## SiC [P63mc], Be on Si's site at the C core of the basal 30° Shockley partial, 4H polytype, Burgers vector 1/3⟨1-100⟩, line along ⟨11-20⟩, glide plane (0001), core structure: glide set, with its core atoms paired along the line, one defect per 12.3 Å of line
r2SCAN results
d_NN(Be), bulk, q = -2: 1.90 Å
net charge on the beryllium atom from Löwdin population analysis, for the bulk defect with total charge -2: 1.51 e

## gallium nitride [P6_3mc], interstitial Be at the threading mixed (a+c) dislocation, Burgers vector 1/3⟨11-23⟩, line along [0001], glide plane (1-100), lowest core structure found, one defect per 10.4 Å of line
r2SCAN results
shortest bond length of Be at the dislocation core in the +2 charge state: 1.62 Å
q_Löwdin(Be) at the dislocation core, defect charge q = +2: 1.57 e
distance of the lowest-energy site from the dislocation core centre, charge state +2: 2.7 Å
excess Voronoi volume of its most stable site in the clean dislocation core, for charge state +2: 11.0 %